Calculated properties

GGA-PBE predicts that CoMn3Te4 (space group P-3m1) (remark: not the ground state) has a density of states within about 0.2 eV of the Fermi energy of 0.783 states/eV per atom, a degree of spin polarisation around EF of -23.73 % and a max. atomic spin moment ms of 3.618 μ_B.
GGA-PBE gives rhombohedral Ag2I3 (space group R-3c) (at a pressure of 4 GPa) a density of states within about 0.2 eV of the Fermi energy of 0.952 states/eV per atom.
LAK predicts that orthorhombic W3GeSi5 (space group Fmm2) (remark: doubtful) has a density of states within about 0.2 eV of the Fermi energy of 0.065 states/eV per atom.
revPBE predicts that tetragonal Sn3C2Ge (space group I-4m2) has a density of states within about 0.2 eV of the Fermi energy of 0.339 states/eV per atom.